1. Mo(110) (clean), band of the bend of CH bonded to two C and two Mo (mixed with the C-C stretch of CH bonded to two C and Mo; skeletal bend at CH bonded to two C and two Mo; the 2nd highest in wavenumber of 3 such; one mode per cell) at the reacting site after the step aniline → NHPh* + H* (aniline dissociates at a bond to H), 1.1 nm² cell: PBEsol (remark: such values missed their lab check in r2SCAN+rVV10; the product may have lower forms) harmonic vibrational wavenumber ν̃ 874 cm-1
2. bare Ru(0001), band of the rock of CH3 bonded to C (mixed with the twist of CH2 bonded to C and Zn; wag of CH2 bonded to C and Zn; the 4th highest in wavenumber of 4 such; 2 modes per cell) at the reacting site after the step ZnEt2 → ZnEt* + Et*, 1.0 nm² cell: rev-vdW-DF2 (remark: such values missed their lab check in r2SCAN+rVV10; the product may have lower forms) mean harmonic wavenumber weighted by IR intensity 910 cm-1
3. α-cristobalite SiO2(101) with 4.9 single silanols per nm², band of the rock of CH2 bonded to C and Ru (mixed with the wag of CH2 bonded to C and Ru; one mode per cell) at the reacting site after the step O-H* + Ru(EtCp)(dmpd) → O-Ru(dmpd)* + EtCpH (dmpd = 2,4-dimethylpentadienyl), 1.6 nm² cell: PBEsol (remark: such values missed their lab check in r2SCAN+rVV10; the product may have lower forms) harmonic vibrational wavenumber ν̃ 988 cm-1
4. wurtzite aluminum nitride, pair made of substitutional boron on the aluminum site and substitutional silicon on the aluminum site, charge 0, C1 symmetry, local vibrational mode: the 3rd highest of 3, mostly of atoms other than the defect's B and Si, in a phonon gap: RPBE at r2SCAN's lattice (remark: its lab check passed, but had no case like this) ω_harm 595 cm-1